With PBE0-D3(BJ) on r2SCAN+rVV10 geometries, we obtain for the reaction Se-Se + H2O → Se-OH + H-Se of one molecule with one Se-Se bond in As2Se3 in non-crystalline form (at one 2.46 Å bond picked for a low transition state, with the attacked Se bonded to 1 As and 1 Se, and the leaving Se to 1 As and 1 Se at an angle of 80° to the bond) (remark: barely checked against measurements; a learned potential made the glass; probably about 0.2 eV too low, to judge by coupled cluster on molecules) a transition-state energy (relative to the free gas and the empty glass) of 1.22 eV and an activation barrier (from the molecule's lowest state beside the bond) of 1.40 eV.
Calculations on the reaction Zn-O + HF → Zn-F + H-O of one molecule with one Zn-O bond in Zn2SiO4 in non-crystalline form (mean over 2 typical bonds) with r2SCAN+rVV10 (remark: barely checked against measurements; a learned potential made the glass; probably about 0.2 eV too low, to judge by coupled cluster on molecules; the search is unsure in glasses with a metal; many such bonds gave no path; the molecule may have easier ways to react; at some sites the attacked bond doesn't fully break; at some sites a higher saddle may lie on the way) yield a transition-state energy (relative to the free gas and the empty glass) of 0.66 eV.
Calculations on the reaction Si-C + CH3OH → Si-OCH3 + H-C of one molecule with one Si-C bond in amorphous SiBCN with 8 at.% H (Si28B24N54C8H10 model) (at one 1.81 Å bond picked as typical, with the attacked Si bonded to 2 N and 2 C, and the leaving C to 2 B and 2 Si at angles of 81°, 104° and 132° to the bond) with r2SCAN+rVV10 (remark: barely checked against measurements; the glass is a bond-switching model; other bonds change too; this glass's gap and easiest reactions may be those of defects; probably about 0.2 eV too low, to judge by coupled cluster on molecules; the attacked bond doesn't fully break) yield a transition-state energy (relative to the free gas and the empty glass) of 2.04 eV and an activation barrier (from the molecule's lowest state beside the bond) of 2.89 eV.
With PBE0-D3(BJ) on r2SCAN+rVV10 geometries, we obtain for the reaction Si-CH3 + CH3OH → Si-OCH3 + CH4 of one molecule with one Si-CH3 bond in OSG (SiCOH) with one methyl group per Si atom (modeled as Si22C22O33H66) (at one 1.85 Å bond picked for a low transition state, with the attacked Si bonded to 2 O and 2 C, and the leaving C to 3 H and 1 Si at angles of 111°, 111° and 112° to the bond) (remark: barely checked against measurements; the glass is a bond-switching model; probably about 0.2 eV too low, to judge by coupled cluster on molecules) a transition-state energy (relative to the free gas and the empty glass) of 1.55 eV and an activation barrier (from the molecule's lowest state beside the bond) of 1.86 eV.
Calculations on the reaction Si-Si + HCl → Si-Cl + H-Si of one molecule with one Si-Si bond in Si-rich a-SiN:H with 13 at.% H (Si52N56H16 model) (at one 2.43 Å bond picked for a low transition state, with the attacked Si bonded to 3 N and 1 Si, and the leaving Si to 1 H, 2 N and 1 Si at angles of 106°, 110° and 117° to the bond) with r2SCAN on r2SCAN+rVV10 geometries (remark: barely checked against measurements; the glass is a bond-switching model; probably about 0.2 eV too low, to judge by coupled cluster on molecules; the highest of 2 saddles; the attacked bond doesn't fully break; a higher saddle may lie on the way) yield a transition-state energy (relative to the free gas and the empty glass) of 1.12 eV and an activation barrier (from the molecule's lowest state beside the bond) of 1.24 eV.
With rev-vdW-DF2 on r2SCAN+rVV10 geometries, we obtain for the reaction Si-O + H2S → Si-SH + H-O of one molecule with one Si-O bond in Si28B6P4O75 glass (a borophosphosilicate with Si, B and P in the atomic proportions 14:3:2) (at one 1.62 Å bond picked as typical, with the attacked Si bonded to 4 O, and the leaving O to 2 Si at an angle of 136° to the bond) (remark: barely checked against measurements; the glass is a bond-switching model; probably about 0.2 eV too low, to judge by coupled cluster on molecules) a transition-state energy (relative to the free gas and the empty glass) of 2.17 eV and an activation barrier (from the molecule's lowest state beside the bond) of 1.46 eV.
Calculations on the reaction Si-H + H2S → Si-SH + H2 of one molecule with one Si-H bond in amorphous SiC:H with a hydrogen content of 42 at.% (simulation cell Si40C44H60) (at one 1.51 Å bond picked as typical, with the attacked Si bonded to 1 H and 3 C, and the leaving H to 1 Si) with r2SCAN on r2SCAN+rVV10 geometries (remark: barely checked against measurements; the glass is a bond-switching model; probably about 0.2 eV too low, to judge by coupled cluster on molecules) yield a transition-state energy (relative to the free gas and the empty glass) of 2.99 eV and an activation barrier (from the molecule's lowest state beside the bond) of 2.52 eV.
With rev-vdW-DF2 on r2SCAN+rVV10 geometries, we obtain for the reaction Si-C + HBr → Si-Br + H-C of one molecule with one Si-C bond in carbon-bridged OSG (SiCOH) with bridging CH2:O = 1:3 (model Si32C16O48H32) (lowest found in a search over such bonds) (remark: barely checked against measurements; the glass is a bond-switching model; probably about 0.2 eV too low, to judge by coupled cluster on molecules) a transition-state energy (relative to the free gas and the empty glass) of 0.90 eV.
Calculations on the ligand transfer F* + Hhfac → hfac* + HF, which hands hfac to a top Ga atom (originally bonded to 3 N and 3 F) on GaN(0001), with three F for every four top Ga atoms (1.40 nm² cell) with r2SCAN+rVV10 (remark: this method missed its lab check on barriers; a higher saddle may lie on the way; the polar slab has an unscreened field) yield a transition-state energy (relative to the separated reactants) of -1.65 eV.
With r2SCAN on r2SCAN+rVV10 geometries, we obtain for the reaction Si-C + HCl → Si-Cl + H-C of one molecule with one Si-C bond in hydrogenated amorphous silicon carbonitride (SiCN:H) with 21% H (modelled as Si46N32C26H28) (at one 1.96 Å bond picked for a low transition state and as typical, with the attacked Si bonded to 2 N and 2 C, and the leaving C to 1 H and 3 Si at angles of 106°, 114° and 120° to the bond) (remark: barely checked against measurements; the glass is a bond-switching model; this glass's gap and easiest reactions may be those of defects; probably about 0.2 eV too low, to judge by coupled cluster on molecules) a transition-state energy (relative to the free gas and the empty glass) of 0.75 eV and an activation barrier (from the molecule's lowest state beside the bond) of 1.02 eV.
With r2SCAN+rVV10, we obtain for the reaction Se-Se + HBr → Se-Br + H-Se of one molecule with one Se-Se bond in GeSe2 in non-crystalline form (at one 2.35 Å bond picked as typical, with the attacked Se bonded to 1 Se and 1 Ge, and the leaving Se to 1 Se and 1 Ge at an angle of 91° to the bond) (remark: barely checked against measurements; a learned potential made the glass; probably about 0.2 eV too low, to judge by coupled cluster on molecules; includes a lasting rearrangement of the glass) a transition-state energy (relative to the free gas and the empty glass) of 1.01 eV.
Calculations on the reaction Hf-O + NH3 → Hf-NH2 + H-O of one molecule with one Hf-O bond in amorphous HfAl2O5 (at one 1.96 Å bond picked for a low product, with the attacked Hf bonded to 6 O, and the leaving O to 2 Hf at an angle of 139° to the bond) with r2SCAN on r2SCAN+rVV10 geometries (remark: barely checked against measurements; a learned potential made the glass; other bonds change too; probably about 0.2 eV too low, to judge by coupled cluster on molecules; the search is unsure in glasses with a metal; leaves out any barrier to the bond's final parting) yield a transition-state energy (relative to the free gas and the empty glass) of 2.19 eV.
With PBE0-D3(BJ) on r2SCAN+rVV10 geometries, we obtain for the reaction Si-N + H2S → Si-SH + H-N of one molecule with one Si-N bond in Si2N2O in non-crystalline form (at one 1.72 Å bond picked for a low transition state, with the attacked Si bonded to 1 O and 3 N, and the leaving N to 3 Si at angles of 87° and 122° to the bond) (remark: barely checked against measurements; a learned potential made the glass; probably about 0.2 eV too low, to judge by coupled cluster on molecules; the attacked bond doesn't fully break) a transition-state energy (relative to the free gas and the empty glass) of 1.01 eV and an activation barrier (from the molecule's lowest state beside the bond) of 0.89 eV.
Calculations on the reaction La-O + H2 → La-H + H-O of one molecule with one La-O bond in LaAlO3 in non-crystalline form (lowest found in a search over such bonds) with rev-vdW-DF2 on r2SCAN+rVV10 geometries (remark: barely checked against measurements; a learned potential made the glass; probably about 0.2 eV too low, to judge by coupled cluster on molecules; the search is unsure in glasses with a metal; the attacked bond doesn't fully break) yield a transition-state energy (relative to the free gas and the empty glass) of 0.36 eV.
With rev-vdW-DF2 on r2SCAN+rVV10 geometries, we obtain for the reaction Ge-S + NH3 → Ge-NH2 + H-S of one molecule with one Ge-S bond in amorphous GeS2 (lowest found in a search over such bonds) (remark: barely checked against measurements; a learned potential made the glass; probably about 0.2 eV too low, to judge by coupled cluster on molecules; the attacked bond doesn't fully break) a transition-state energy (relative to the free gas and the empty glass) of -0.17 eV.
Calculations on the reaction Si-O + H2 → Si-H + H-O of one molecule with one Si-O bond in ZrSiO4 in non-crystalline form (at one 1.67 Å bond picked for a low product, with the attacked Si bonded to 4 O, and the leaving O to 1 Si and 2 Zr at angles of 98° and 105° to the bond) with r2SCAN on r2SCAN+rVV10 geometries (remark: barely checked against measurements; a learned potential made the glass; probably about 0.2 eV too low, to judge by coupled cluster on molecules; the search is unsure in glasses with a metal) yield a transition-state energy (relative to the free gas and the empty glass) of 1.84 eV and an activation barrier (from the molecule's lowest state beside the bond) of 1.81 eV.
With RPBE//r2SCAN+rVV10, we obtain for the reaction O-H* + Ti(NMe2)4 → O-Ti(NMe2)3* + HNMe2 (first ligand exchange) on bixbyite Y2O3(111) with a bridging hydroxyl coverage of 3.1 OH/nm² (1.94 nm² cell) (remark: r2SCAN+rVV10 missed its lab check on barriers; a higher saddle may lie on the way) a transition-state energy (relative to the separated reactants) of 1.59 eV and a reverse barrier (from the adsorbed products) of 1.54 eV.
With r2SCAN+rVV10, we obtain for the reaction Zn-O + H2 → Zn-H + H-O of one molecule with one Zn-O bond in ZnSnO3 in non-crystalline form (mean over 3 typical bonds) (remark: barely checked against measurements; a learned potential made the glass; probably about 0.2 eV too low, to judge by coupled cluster on molecules; the search is unsure in glasses with a metal; reducing the cations instead may be far more favourable; at some sites the attacked bond doesn't fully break; a higher saddle may lie on the way; at some sites a higher saddle may lie on the way; at some sites the energy may include a settling of the glass) a transition-state energy (relative to the free gas and the empty glass) of 1.69 eV.
With r2SCAN+rVV10, we obtain for the reaction Hf-O + H2 → Hf-H + H-O of one molecule with one Hf-O bond in amorphous La2Hf2O7 (at one 1.98 Å bond picked for a low transition state, with the attacked Hf bonded to 6 O, and the leaving O to 1 Hf and 2 La at angles of 106° and 128° to the bond) (remark: barely checked against measurements; a learned potential made the glass; other bonds change too; probably about 0.2 eV too low, to judge by coupled cluster on molecules; the search is unsure in glasses with a metal; the attacked bond doesn't fully break; the energy may include a settling of the glass) a transition-state energy (relative to the free gas and the empty glass) of 0.90 eV.
With rev-vdW-DF2//r2SCAN+rVV10, we obtain for the reaction O-H* + SnCl2 → O-SnCl* + HCl (first ligand exchange) on hydroxylated rutile SnO2(110) with 4.7 terminal OH and 4.7 bridging OH per nm² (1.29 nm² cell) (remark: r2SCAN+rVV10 missed its lab check on barriers; a lower path may exist; sensitive to the slab's thickness) a transition-state energy (relative to the separated reactants) of -0.28 eV and a reverse barrier (from the adsorbed products) of 0.16 eV.
With PBE0-D3(BJ) on r2SCAN+rVV10 geometries, we obtain for the reaction Si-C + H2S → Si-SH + H-C of one molecule with one Si-C bond in hydrogen-free silicon oxycarbide glass with 9 atomic percent carbon (simulated as Si42C10O64) (lowest found in a search over such bonds) (remark: barely checked against measurements; the glass is a bond-switching model; probably about 0.2 eV too low, to judge by coupled cluster on molecules) a transition-state energy (relative to the free gas and the empty glass) of 1.49 eV.
With r2SCAN+rVV10, we obtain for the reaction Te-O + HF → Te-F + H-O of one molecule with one Te-O bond in TeO2 in non-crystalline form (at one 1.89 Å bond picked for a low transition state, with the attacked Te bonded to 4 O, and the leaving O to 2 Te at an angle of 107° to the bond) (remark: barely checked against measurements; a learned potential made the glass; probably about 0.2 eV too low, to judge by coupled cluster on molecules; the highest of 3 saddles) a transition-state energy (relative to the free gas and the empty glass) of -0.26 eV and an activation barrier (from the molecule's lowest state beside the bond) of 0.55 eV.
Calculations on the reaction Ta-O + H2S → Ta-SH + H-O of one molecule with one Ta-O bond in Ta2O5 in non-crystalline form (at one 2.02 Å bond picked as typical, with the attacked Ta bonded to 6 O, and the leaving O to 2 Ta at an angle of 167° to the bond) with rev-vdW-DF2 on r2SCAN+rVV10 geometries (remark: barely checked against measurements; a learned potential made the glass; probably about 0.2 eV too low, to judge by coupled cluster on molecules; the search is unsure in glasses with a metal; the attacked bond doesn't fully break) yield a transition-state energy (relative to the free gas and the empty glass) of 2.51 eV.
Calculations on the etch step (*Si)GeCl3 + Cl(g) → *Si• + GeCl4(g) (Cl• breaking the last Ge-Si back bond, from the Ge side; once the site has reacted with 2 Cl2) on Si0.5Ge0.5(100)-(2×1) with one Cl per dimer atom (at a site where one Ge atom starts bonded to Cl at 2.17, Cl at 2.18, Cl at 2.19, Si at 2.53 Å, 1.22 nm² cell) with HSE06-D3(BJ)//r2SCAN+rVV10 with a ωB97M-V cluster correction (remark: r2SCAN+rVV10 missed its lab check on barriers; a lower path may exist; includes the strain of a crowded layer; one random arrangement of the alloy; semilocal DFT tends to lower or remove radicals' barriers; without the halogen atom's spin-orbit coupling) yield a transition-state energy (relative to the separated reactants) of 0.36 eV.